First-principles data

Calculations on an O atom (bonded to 2 In and 2 Zn; 3.80 Å from the defect) at interstitial H (charge +1; as a hydroxyl; nearest metals Ga at 2.6 Å, In at 2.6 Å, Zn at 2.6 Å, Zn at 2.9 Å and Ga at 3.2 Å) in amorphous InGaZnO4 with LAK on r2SCAN geometries (remark: such values missed their lab check; a learned potential made the glass; includes a lasting rearrangement of the glass) yield a quadrupole coupling C_Q of ¹⁷O of -2.83 MHz.

Calculations on an O atom (bonded to 4 Zn; 3.29 Å from the defect) at an O vacancy holding two H (charge +2; as one H on metal and a hydroxyl; the missing O was bonded to 1 In and 3 Zn; nearest metals Zn at 1.9 Å, Zn at 1.9 Å, In at 2.4 Å, Zn at 2.5 Å and Zn at 3.0 Å) in non-crystalline In-Zn oxide of metal composition In:Zn = 1:3 with HSE06 on r2SCAN geometries (remark: such values missed their lab check; a learned potential made the glass) yield a quadrupole coupling C_Q of ¹⁷O of 0.91 MHz.

Calculations on an O atom (bonded to 3 In and 1 Zn; 2.66 Å from the defect) at an O vacancy holding one H (charge -1; as H on metal; the missing O was bonded to 1 In, 1 Ga and 1 Zn; nearest metals In at 1.7 Å, In at 2.0 Å, In at 2.3 Å, Zn at 2.3 Å and Zn at 3.7 Å) in amorphous In-Ga-Zn-O (In:Ga:Zn = 5:1:6) with HSE06 on r2SCAN geometries (remark: such values missed their lab check; a learned potential made the glass; the structure isn't a minimum in HSE06; metals trap two of the electrons, and in HSE06 such forms are almost never as stable as charge +1) yield a quadrupole coupling C_Q of ¹⁷O of 2.81 MHz.

With LAK on r2SCAN geometries, we obtain for an O atom (bonded to 2 In and 1 Ga; 3.37 Å from the defect) at an O vacancy (charge 0; the missing O was bonded to 3 In; nearest metals In at 1.8 Å, In at 1.9 Å, In at 2.5 Å, In at 3.2 Å and Zn at 3.5 Å) in amorphous In-Ga-Zn-O (In:Ga:Zn = 2:1:2) (remark: such values missed their lab check; a learned potential made the glass) a quadrupole coupling C_Q of ¹⁷O of 3.39 MHz.